With r2SCAN meta-GGA, we obtain for ZnTi6N4 (Cmcm) a ħω_p (r²SCAN) of 2.69 eV, a ρ(300 K) for 8 nm × 8 nm wire from r2SCAN of 57.3 μΩ-cm, an electrical resistivity due to phonon scattering at 77 K, calculated with Ziman's formula and the r2SCAN functional of 4.19 μΩ-cm, a τ_Drude(300 K) of 12.0 fs, a phonon-limited temperature coefficient of resistivity α (r2SCAN, 300 K) of 0.442 % per K and a ratio of the largest to the smallest principal resistivity calculated with r2SCAN of 2.35.

Calculations on As2BaO7Pd (C2/m) with r2SCAN+rVV10 yield a volumetric mass density of 4.90 g/cm^3, a decomposition energy (negative if stable) of 73 meV/atom and a cohesive energy (E_coh) of 4.63 eV atom⁻¹.

With r2SCAN meta-GGA, we obtain for AlC4NSi4 (P3m1) a magnetization M of 0.00 μB/atom.

With anisotropic Eliashberg theory in r2SCAN, we obtain for RuB2 (R-3m) (spin-orbit: if heavy) a r2SCAN superconducting critical temperature from the anisotropic Eliashberg equations with any spin–orbit coupling (SOC) correction applied of 23.3 K.

Calculations on KFe2Te2 (potassium iron telluride) (Cmmm) with r2SCAN meta-GGA yield a formation energy per atom of -0.46 eV atom⁻¹.

Calculations on Sc2RuSi (scandium ruthenium silicide) (Fm-3m) with r2SCAN meta-GGA yield a magnetization M of 0.00 μB/atom.

With HSE06+D3, we obtain for CO2S12 (R-3m) a theoretical smallest direct band-gap energy E_g,dir of 3.59 eV, a volumetric mass density of 1.94 g/cm^3 and a decomposition energy (negative if stable) of 26 meV/atom.

With HSE06 hybrid DFT, we obtain for Al4AsSb3Te4Zn4 (Pm) (wavelength: 248) a real part of the complex refractive index at 248 nm from HSE06 bands of 3.19 and an optical birefringence at a wavelength of 248 nm based on the HSE06 electronic structure of 0.016.

Calculations on Ba(IO3)2 (Cc) with r2SCAN+rVV10 yield a V/N of 16.6 Å³/atom.

Calculations on LuOBr (R-3m) (temperature: 300) with r2SCAN+rVV10 yield a largest principal value of the lattice thermal conductivity tensor at 300 K from r²SCAN with van der Waals interactions of 16.7 W/(m·K), a mean κ_lat at 300 K with no phonon–isotope scattering (r2SCAN phonon BTE) of 11.88 W/(m·K), a 4-phonon to total scattering rate ratio for heat-carrying modes (phonon BTE, r2SCAN, 300 K) of 7.0 %, a Λ_50 at 300 K (phonon BTE, r2SCAN) of 42.1 nm, a lattice thermal conductivity along the a axis at 300 K from the Boltzmann transport equation with r2SCAN of 16.73 W/(m·K) and a κ_L along b at 300 K (r2SCAN, phonon BTE) of 16.73 W/(m·K).

With r2SCAN+rVV10, we obtain for CdSnTe2 (I-42d) a formation energy per atom of -0.20 eV atom⁻¹.

Calculations on the (221) surface of NiF2 (nickel fluoride) (Pbcn) with r2SCAN meta-GGA yield a specific surface energy of 0.81 J/m2.

With r2SCAN+U, we obtain for Fe2Pt2O7 (iron platinum oxide) (P21/c) a magnetization M of 0.00 μB/atom.

Calculations on AlGeO3 (P-31m) with G0W0@r2SCAN (with r2SCAN's spin-orbit coupling added) yield a theoretical direct bandgap E_g,dir (G0W0 with SOC) of 6.24 eV and a theoretical direct QP gap minus fundamental QP gap (G_0W_0, SOC included) of 0.00 eV.

Calculations on AsGeO6Y (P312) with HSE06 hybrid DFT yield a theoretical smallest direct band-gap energy E_g,dir of 6.38 eV, a volumetric mass density of 5.48 g/cm^3 and a decomposition energy (negative if stable) of 38 meV/atom.

With r2SCAN meta-GGA, we obtain for GaSe (I4/mcm) a theoretical Kane energy at the minimum direct band gap of 0.00 eV.

Calculations on PaRuGe (protactinium ruthenium germanide) (Pnma) with r2SCAN meta-GGA yield a V/N of 18.6 Å³/atom.

With r2SCAN meta-GGA, we obtain for delafossite CuO2Rh a formation energy per atom of -0.81 eV atom⁻¹.

With r2SCAN+D4, we obtain for ScSi3Te6 (R3) a magnetization M of 0.00 μB/atom.

With r2SCAN+rVV10, we obtain for SrCuPF (P4/nmm) a bulk elastic modulus of 83 GPa.

Calculations on SiTe2 (silicon ditelluride) (Fdd2) (temperature: 900, bands: hse06, carriers: electrons, doping: 19) with AMSET without the carriers' screening of phonons (r2SCAN's bands fitted to HSE06's, with spin-orbit coupling) yield an AMSET-calculated electron mobility μ_e at 900 K of 8 cm²/(V s), an electron mobility μ_e at 900 K along the second-highest-mobility axis (AMSET) of 9 cm²/(V s), a relative contribution of polar optical phonons to electron scattering in the pure crystal at 900 K of 92 %, an intrinsic electron–polar-phonon scattering rate at 900 K of 153.4 per ps, a μ_n from AMSET at 900 K and 10¹⁹ electrons/cm³ of 7 cm²/(V s) and an n-type electrical conductivity from AMSET at a carrier density of 10¹⁹ cm⁻³ and T = 900 K of 11 S/cm.

With r2SCAN+rVV10, we obtain for intermetallic MgCoGa2 (I4/mmm) a median-to-maximum ratio of the plasma frequencies along the three principal axes of 1, a solar-weighted absorptance of a planar surface of 46 %, a luminous transmittance in daylight (10 nm film) of 20 %, a −ε′/ε″ (633 nm) of 0.00, a 633 nm reflectivity of 50 % and a reflectance difference between polarizations at 633 nm of 8 points.

With HSE06 hybrid DFT, we obtain for tolbachite (CuCl2) (C2/m) a theoretical smallest direct band-gap energy E_g,dir of 2.90 eV.

Calculations on CoMoO6Te (P21212) with r2SCAN+U+rVV10 yield a formation energy per atom of -1.55 eV atom⁻¹.

Calculations on BaDyAgTe3 (Cmcm) (temperature: 300) with HSE06 hybrid DFT yield a lattice thermal cond. κ_latt ∥ c (T = 300 K, HSE06, Boltzmann eq.) of 0.91 W/(m·K).

With r2SCAN meta-GGA, we obtain for Cs2Ga4Hf4Lu4O21(0001) surface (P3) (remark: may be polar) a specific surface energy of 0.67 J/m2.

Calculations on SrNi7Al6O18 (strontium nickel aluminum oxide) (P-1) with r2SCAN+U (remark: the magnetic order is undecided) yield a maximum local magnetic moment of 1.72 Bohr magnetons, a magnetisation μ_0M of 0.08 T and an energy gain of the FM state over the most stable alternative spin configuration of -25 meV per magnetic atom.

Calculations on I2La2O2Te3 (P-3m1) with r2SCAN+rVV10 yield a bulk elastic modulus of 29 GPa.

Calculations on CuHgZnGaTe4 (I-4) (temperature: 900, bands: hse06, carriers: holes, doping: 19) with phonons at Γ and the response to a field (r2SCAN) yield an AMSET input static dielectric constant ε_0 of 14.9 and an effective polar phonon frequency in energy units of 14 meV.

Calculations on Rb2CuOsO6 (I4/mmm) (temperature: 300) with r2SCAN+U yield a four-phonon contribution to the total scattering rate of heat-carrying phonons at 300 K (BTE, r2SCAN+U) of 13.4 % and a mean free path at which the normalized cumulative κ_ph reaches 0.5 at 300 K in r²SCAN+U BTE calculations of 10.6 nm.

Calculations on CuPdO2 (copper palladium oxide) (Pmna) (temperature: 300) with r2SCAN+U yield a four-phonon contribution to the total scattering rate of heat-carrying phonons at 300 K (BTE, r2SCAN+U) of 11.2 %, a mean free path at which the normalized cumulative κ_ph reaches 0.5 at 300 K in r²SCAN+U BTE calculations of 177.2 nm and a Δκ_lat/κ_lat on full isotopic enrichment of every element (r2SCAN+U, 300 K) of 6.4 %.

Calculations on YNiBeB (Cmcm) with r2SCAN meta-GGA yield a V/N of 12.7 Å³/atom.